Computed values

[PBE0-D3(BJ)//ωB97X-D3(BJ)] gas-phase DI channel e⁻ + CrO2(OH) → 2e⁻ + CrO(OH)⁺ + O (remark: not checked against measurements; the double hybrid and the other functionals disagree): thermochemical threshold energy at 0 K = 13.15 eV
[GGA-PBEsol] anatase TiO2 with 1 Mg for Ti and 2 Ta for Ti in 16 formula units, lowest arrangement found, stress-free (remark: the same calculation in r2SCAN+rVV10 missed its lab check; the rutile cell can't hold a distortion that may lower it; these methods wrongly put other TiO2 phases below rutile): energy relative to the rutile phase = -47.7 meV per formula unit
[ωB97M-V without VV10//ωB97X-D3(BJ)] gaseous Se(NH2)(OiPr), name: amido(isopropoxo)selenium (remark: not checked against measurements): mean static electronic polarizability = 12.1 Å³
[r2SCAN meta-GGA] In-Ga-Zn oxide (amorphous, 10:1:1 metal atomic ratio), In atom (bonded to 5 O and 1 H; to 6 O without the defect; 2.15 Å from the defect) at interstitial H (charge -1; as H on metal; nearest metals In at 1.8 Å, In at 2.1 Å, In at 2.9 Å, In at 2.9 Å and In at 3.2 Å) (remark: not checked against measurements; a learned potential made the glass; usually not the lowest form at this charge; without the cell's charged background, about 0.2 eV higher per unit of positive charge; with the core hole its sign may differ): initial-state In 1s binding-energy shift (relative to its element's mean in the defect-free film) = -0.14 eV, initial-state In 1s binding-energy shift (relative to the same atom without the defect) = -0.10 eV
[harmonic transition-state theory on optB88-vdW//rev-vdW-DF2] the reaction SiI* + H* → HI* + Si* on Si-terminated Mo3Si(110) (remark: the same calculation in rev-vdW-DF2 missed its lab check on barriers; the path may rise further; only an estimate, as no saddle converged): log10 of the forward rate constant in s⁻¹ (200 °C, per site at unit coverages) = 0.3, log10 of the forward rate constant in s⁻¹ (300 °C, per site at unit coverages) = 2.7, log10 of the forward rate constant in s⁻¹ (400 °C, per site at unit coverages) = 4.4, log10 of the backward rate constant in s⁻¹ (300 °C, per site at unit coverages) = 6.8
[HSE06 hybrid DFT] CaPd2Al3 (P6/mmm, no. 191), r2SCAN structure: ballistic conductance per area (across the (0001) plane) = 0.455 ×10¹⁵ S/m², ballistic conductance per area (across the (10-10) plane) = 0.346 ×10¹⁵ S/m², ballistic conductance per area (across the (11-20) plane) = 0.339 ×10¹⁵ S/m², ballistic conductance per area (across the (10-11) plane) = 0.462 ×10¹⁵ S/m²
[HSE06 on r2SCAN geometries] In-Ga-Zn oxide (amorphous, 1:2:1 metal atomic ratio), Ga atom (bonded to 4 O; to 5 O without the defect; 2.50 Å from the defect) at an O vacancy holding one H (charge +1; as H on metal; the missing O was bonded to 1 In, 2 Ga and 1 Zn; nearest metals Ga at 1.8 Å, In at 2.0 Å, Ga at 2.5 Å, Zn at 2.6 Å and Ga at 3.7 Å) (remark: such values missed their lab check; a learned potential made the glass): quadrupole coupling C_Q of ⁷¹Ga = -25.0 MHz
[transition-state theory on r2SCAN-D4//PBE0-D3(BJ)] gas-phase reaction GaH2(iPr) → GaH + C3H8 (remark: not checked against measurements): log10 of the high-pressure rate constant in s⁻¹ (200 °C) = -8.4, log10 of the high-pressure rate constant in s⁻¹ (300 °C) = -4.6, log10 of the high-pressure rate constant in s⁻¹ (400 °C) = -2.0
[ωB97M-V//r2SCAN+rVV10] pyrrole adsorbed on hydroxylated monoclinic ZrO2(-111), with 4.5 bridging OH per nm², coverage 0.75 per nm², intact (remark: not checked against measurements): adsorption energy (negative if bound) = -1.03 eV
[r2SCAN+rVV10//rev-vdW-DF2] SiH3I adsorbed on Si-terminated MnP-type RhSi(011) (axes b < a < c) (remark: the same calculation in rev-vdW-DF2 missed its lab check; a pose with a barely broken bond is lower; some starts fell apart, so it may be short-lived): adsorption energy (negative if bound) = -0.96 eV, formation energy (against SiH4(g), HI(g) and H2(g)) = -1.66 eV
[HSE06 hybrid DFT] bixbyite Y2O3, oxygen self-interstitial, charge +1, spin 1/2, about C1 symmetry, nucleus: Y with 6 O at 2.16 to 2.32 Å, 2.29 Å from the atom with the most spin: net spin on the atom (in its Voronoi cell) = -0.005 electrons, net s spin on the atom (in its PAW sphere) = -0.001 electrons, net p spin on the atom (in its PAW sphere) = -0.003 electrons, net d spin on the atom (in its PAW sphere) = -0.006 electrons
[B3LYP-D4/C-PCM with no outer waters] aqueous [Ta(H2PO4)2(OH)3(H2O)], octahedral, singlet, ligand bound by 2 phosphoryl O, protonated at phosphoryl O ×4; ligand, in any protonation state: phosphate: highest harmonic wavenumber = 3816 cm-1
[r2SCAN ΔSCF on r2SCAN+rVV10 geometries] amorphous Si3N4 slab terminated by NH2 (4.3 nm⁻²) and NH (4.3 nm⁻²), surface N atom (bonded to 2 H and Si, and to Si of the adsorbate; 0.9 Å below the adsorbate-free surface's top heavy atom) beside intact adsorbed SiF4, coverage 0.86 per nm² (remark: its lab check passed, but had no case like this; one small patch, and a learned potential made the glass; the surface is metastable, as it has a lower form; at best metastable, as a reacted form is lower): core-level N 1s binding energy (from the vacuum level of the adsorbate-free surface, calibrated to one measured line) = 403.70 eV, core-level N 1s binding-energy shift (relative to the substrate's own line) = 2.68 eV, initial-state part of the N 1s shift (relative to the substrate's own line) = 1.89 eV, final-state (screening) part of the N 1s shift (relative to the substrate's own line) = 0.79 eV
[ωB97M-V//ωB97X-D3(BJ)] gaseous CrOCl4, name: tetrachlorooxochromium (remark: not checked against measurements; the double hybrid and the other functionals disagree; spin-contaminated; not a one-electron transition, so may not be a spectrum's first strong band): vertical electron affinity = 4.26 eV
[ωB97M-V//ωB97X-D3(BJ)] dissociative attachment process e + ReOCl2 → O + ReCl2⁻ in the gas phase (remark: not checked against measurements): thermochemical threshold energy at 0 K = 4.01 eV
[r2SCAN meta-GGA] a-In-Zn-O (cation ratio In:Zn = 2:1), O atom (bonded to 3 In and 1 Zn; 3.44 Å from the defect) at interstitial H (charge -1; as a hydroxyl; nearest metals Zn at 2.6 Å, In at 2.7 Å, In at 2.8 Å, Zn at 2.9 Å and In at 3.1 Å) (remark: not checked against measurements; a learned potential made the glass; it may ionize in a larger cell; metals trap two of the electrons, and in HSE06 such forms are almost never as stable as charge +1; without the cell's charged background, about 0.2 eV higher per unit of positive charge; with the core hole its sign may differ): initial-state O 1s binding-energy shift (relative to its element's mean in the defect-free film) = 0.25 eV, initial-state O 1s binding-energy shift (relative to the same atom without the defect) = -0.47 eV
[HSE06-D3//r2SCAN+rVV10] Ti(NMe2)4 adsorbed on Si0.5Ge0.5(100)-(2×1), with one Cl on each dimer atom, coverage 0.82 per nm², reacted: split into TiC6H18N3Cl (with Cl from the surface, unbound) and C2H6N (on Si), 1 Ti-N bond opened (remark: not checked against measurements; one random arrangement of the alloy; other products may be lower): reactive adsorption energy from the gas (negative if exothermic) = -1.61 eV
[transition-state theory on r2SCAN+rVV10] a-SiO2 (4.1 OH/nm²), H2 adsorbed on a full inhibitor layer of 1,2,4-triazole (bound by triazole + OH* → C2H2N3* + H2O; 3.4 per nm²), 1.45 nm² cell (remark: this method missed its lab check on layers' densities and losses; one patch of a glass that a learned potential made; the slab has a lower form): log10 of the rate constant of molecular desorption in s⁻¹ (450 °C) = 13.2
[r2SCAN-D4//PBE0-D3(BJ)] gas-phase reaction Ta(N(CH3)2)5 → Ta(CH3NCH2)(N(CH3)2)3 + HN(CH3)2 (remark: not checked against measurements): reaction enthalpy at 298 K = 103.1 kJ/mol
[RPBE on r2SCAN+rVV10 geometries] single Sr atom on freestanding pristine monolayer 1T-SnS2 (remark: not checked against measurements): barrier to pass through the sheet from its deepest site = 2.05 eV
[rev-vdW-DF2//r2SCAN+rVV10] H-covered Al(110) at a coverage of 8.9 H atoms/nm², starting from the clean surface, removal of one surface atom as AlH(g), 0.90 nm² cell (remark: not checked against measurements; a rebuilt layer, which a real surface needn't reach; an upper bound): removal energy (at the easiest site found, with any ligands taken from the surface) = 2.68 eV
[r2SCAN-D4/SMD//B3LYP-D4] H2NCH2CH2NH2-assisted aqueous reaction Si(NHSiH3)3-NH2 + H2O (Si–N cleavage, silicon nitride cluster model), 3 further explicit waters, etchant at 1 mol/L, associative path (remark: this method missed its lab check; ωB97M-V's Si-N barriers are far below those from measured etch rates): Gibbs energy barrier at 25 °C (largest rise from the reactants or any minimum reached first) = 53.8 kJ/mol, log10 of the Eyring rate per bond in s⁻¹ (25 °C, 1 mol/L of etchant) = 3.4
[harmonic transition-state theory on RPBE//rev-vdW-DF2] surface step CH3OH* + Cl* → CH3O* + HCl* on an Rh(111) slab carrying 6.0 preadsorbed Cl atoms per nm², 1.01 nm² cell: log10 of the forward rate constant in s⁻¹ (200 °C, per site at unit coverages) = -1.0, log10 of the forward rate constant in s⁻¹ (300 °C, per site at unit coverages) = 1.5, log10 of the forward rate constant in s⁻¹ (400 °C, per site at unit coverages) = 3.3, log10 of the backward rate constant in s⁻¹ (300 °C, per site at unit coverages) = 10.5
[HSE06 on r2SCAN geometries] amorphous InGaZnO4 (cooled at 3 K/ps), O atom (bonded to 1 In, 1 Ga and 2 Zn; 2.60 Å from the defect) at an O vacancy (charge 0; the missing O was bonded to 1 In, 1 Ga and 2 Zn; nearest metals Ga at 1.5 Å, Zn at 1.5 Å, In at 2.2 Å, Zn at 2.5 Å and Zn at 3.6 Å) (remark: such values missed their lab check; a learned potential made the glass): quadrupole coupling C_Q of ¹⁷O = -2.80 MHz
[transition-state theory on r2SCAN+rVV10] bare Cu(111) surface, reaction Hf(OtBu)4 → C16H35HfO4* + H* (by C-H scission; Hf(OtBu)4 = tetrakis(tert-butoxo)hafnium) at a full inhibitor layer of ethanol (bound by EtOH → C2H5O* + ½ H2; 4.7 per nm²), 1.48 nm² cell, gas at 10 Pa (remark: not checked against measurements; an unconfirmed saddle; the inhibitors move aside, over an unknown barrier; with estimated vibrations): Arrhenius activation energy of the reaction from the adsorbed state (250 °C) = 1.50 eV, log10 of the prefactor of the reaction from the adsorbed state in s⁻¹ (250 °C) = 11.6, log10 of the rate constant of the reaction from the adsorbed state in s⁻¹ (250 °C) = -2.9, log10 of the reverse rate constant in s⁻¹ (250 °C) = 7.8, log10 of the reaction probability per collision (250 °C) = -15.9
[scalar-relativistic r2SCAN] Ga–Ru pair (neutral atoms, isolated), lowest electronic state found, the interaction energy over the bare nuclei's repulsion (remark: not checked against measurements): screening function (0.7 Å apart) = 0.0218, screening function (0.8 Å apart) = 0.0149, screening function (0.9 Å apart) = 0.0104, screening function (1 Å apart) = 0.00726, screening function (1.1 Å apart) = 0.00505, screening function (1.2 Å apart) = 0.00348
[GGA-PBEsol] CuAl (C2/m, no. 12), randomly distributed substitutional Al on Cu sites, 3.0 per 100 lattice sites, or 6% of the Cu sites: typical distance from Cu to the nearest Cu = 2.55 Å, typical distance from Cu to the nearest Al = 2.45 Å, typical distance from Al to the nearest Al = 2.84 Å
[r2SCAN with HSE06 band edges] alpha-Al2O3 (R-3c), Sb on Al's site (remark: the host's gap may be too narrow): transition level above valence band (+2/0) = 4.23 eV, transition level below conduction band (+2/0) = 3.88 eV
[RPBE ΔSCF on r2SCAN+rVV10 geometries] bare CoSi2(111) slab whose topmost trilayer is Si–Co–Si, C atom (bonded to H and 2 C; one of 2 alike) of intact adsorbed pyrrole, coverage 0.91 per nm² (remark: its lab check passed, but had no case like this): core-level C 1s binding energy (from the Fermi level, calibrated to one measured line) = 284.42 eV
[ωB97X-D3(BJ)] gaseous Mo(NH2)(OH)Cl4: dipole moment = 3.45 D
[a collision-limit estimate on r2SCAN-D4//PBE0-D3(BJ)] gas-phase reaction GeCl3(OiPr) → GeCl3 + OiPr (remark: not checked against measurements): log10 of an upper bound on the high-pressure rate constant in s⁻¹ (200 °C) = -17.3, log10 of an upper bound on the high-pressure rate constant in s⁻¹ (300 °C) = -10.8, log10 of an upper bound on the high-pressure rate constant in s⁻¹ (400 °C) = -6.3
[r2SCAN meta-GGA] TiAl (P4/mmm, no. 123), V_Ti–P complex (remark: not checked against measurements; run without spin, though r2SCAN would give the crystal moments): log10 of the vacancies per host atom needed to trap half of the P (100 °C) = -47.9, log10 of the vacancies per host atom needed to trap half of the P (400 °C) = -27.5, log10 of the vacancies per host atom needed to trap half of the P (800 °C) = -18.1